Simulation summary

* gas-phase dissociative ionization e⁻ + AlMe2(iPr-amd) → AlMe2⁺ + iPr-amd + 2 e⁻, iPr-amd: N,N'-diisopropylacetamidinato: r2SCAN-D4//ωB97X-D3(BJ) (remark: not checked against measurements) thermochemical threshold energy at 0 K 11.25 eV
* gas-phase dissociative electron attachment e⁻ + Ti(vinyl)(NMe2)3 → Ti(vinyl)(NMe2)2⁻ (rearranged) + NMe2: ωB97M-V//ωB97X-D3(BJ) (remark: not checked against measurements) thermochemical threshold energy at 0 K 3.01 eV
* the gas-phase ion-pair formation e⁻ + PdH(hfac) → PdH⁺ + hfac⁻ + e⁻, hfac: hexafluoroacetylacetonato: B2GP-PLYP-D3(BJ)//ωB97X-D3(BJ) (remark: not checked against measurements) thermochemical threshold energy at 0 K 7.50 eV
* gas-phase dissociative ionization e⁻ + W(vtms)(CO)4 → W(vtms)(CO)3⁺ + CO + 2 e⁻, vtms: vinyltrimethylsilane: B2GP-PLYP-D3(BJ)//ωB97X-D3(BJ) (remark: not checked against measurements) thermochemical threshold energy at 0 K 8.83 eV
* gas-phase dissociative electron attachment e⁻ + SbMe2(NEtMe) → SbMe2⁻ + NEtMe: ωB97M-V//ωB97X-D3(BJ) (remark: not checked against measurements) thermochemical threshold energy at 0 K 1.35 eV
* gas-phase ion-pair formation e⁻ + Si(OMe)3(acac) → Si(OMe)3⁺ + acac⁻ + e⁻, acac: acetylacetonato: r2SCAN-D4//ωB97X-D3(BJ) (remark: not checked against measurements) thermochemical threshold energy at 0 K 7.71 eV
* gas-phase dissociative ionization e⁻ + Cu(nacnac)(OH2) → Cu(OH2)⁺ + nacnac + 2 e⁻, nacnac: N,N'-dimethyl-2,4-pentanediiminato: B2GP-PLYP-D3(BJ)//ωB97X-D3(BJ) (remark: not checked against measurements; spin-contaminated) thermochemical threshold energy at 0 K 10.16 eV
* the gas-phase dissociative ionization e⁻ + NEtMe2 → NMe2⁺ (rearranged) + C2H5 + 2 e⁻, parent molecule: ethyldimethylamine: r2SCAN-D4//ωB97X-D3(BJ) thermochemical threshold energy at 0 K 8.84 eV
* e + ScCl₃(pyridine) → ScCl₂(pyridine) + Cl⁻ (dissociative attachment, gas phase), py: pyridine: r2SCAN-D4//ωB97X-D3(BJ) (remark: not checked against measurements) thermochemical threshold energy at 0 K 1.74 eV
* gas-phase dissociative ionization e⁻ + Co(CO)(NO)(py) → Co(NO)(py)⁺ (rearranged) + CO + 2 e⁻, py: pyridine: B2GP-PLYP-D3(BJ)//ωB97X-D3(BJ) (remark: not checked against measurements; a ground state's spin is unsure) thermochemical threshold energy at 0 K 7.10 eV
* gas-phase ion-pair formation e⁻ + BH(NMe2) → BH⁻ + NMe2⁺ (rearranged) + e⁻: B2GP-PLYP-D3(BJ)//ωB97X-D3(BJ) (remark: not checked against measurements) thermochemical threshold energy at 0 K 10.34 eV
* gas-phase dissociative electron attachment e⁻ + AlMe2(hmds) → AlMe(hmds)⁻ + CH3, hmds: bis(trimethylsilyl)amido: B2GP-PLYP-D3(BJ)//ωB97X-D3(BJ) (remark: not checked against measurements) thermochemical threshold energy at 0 K 2.44 eV